DFT results

[r2SCAN meta-GGA] Co2MgO3 in Cmc21, no. 36: hole mass (harmonic mean over directions) = 1.754 m_e, largest spin moment on one atom = 2.630 μB
[r2SCAN meta-GGA] Cd2PCl in P3m1, no. 156: energy of formation = -0.48 eV per atom
[r2SCAN meta-GGA] AlGa2P2Sb in P3m1, no. 156, lattice fixed to that of Ga2AlAs2Sb: shear modulus (Hill average) = 41.28 GPa, Young's modulus (Hill average) = 97.91 GPa, elastic constant C11 = 111.2 GPa, elastic constant C12 = 26.18 GPa, elastic constant C13 = 17.43 GPa, elastic constant C33 = 123.1 GPa
[DFT (PBE)] GaInCu2O4 in P-3m1, no. 164, pressure: 3 GPa (remark: doubtful): hole mass (harmonic mean over directions) = 3.140 m_e
[r2SCAN meta-GGA] plattnerite (PbO2): lattice constant a = 4.994 Å, lattice constant c = 3.412 Å, density = 9.334 g/cm³, mean distance to the nearest neighbour = 2.170 Å [measured: a = 4.941, c = 3.374 Å (plattnerite), density 9.375 g/cm³ (β, single crystal)]
[PET-OMAD-S (machine-learned potential)] NbK3O8 in I-42m, no. 121, -1% biaxial strain parallel to (110): volume = 14.8 Å³ per atom
[DFT (PBE)] VBi2SbO8 in I-4, no. 82: volume = 13.7 Å³ per atom
[DFT (PBEsol)] ZnPbTe2 in R-3m, no. 166: density of states within about 0.2 eV of the Fermi level = 0.164 states/eV per atom, mean Fermi velocity = 5.901 10⁵ m/s, shear modulus (Hill average) = 22.49 GPa, Young's modulus (Hill average) = 59.05 GPa, elastic constant C11 = 76.26 GPa, elastic constant C12 = 38.07 GPa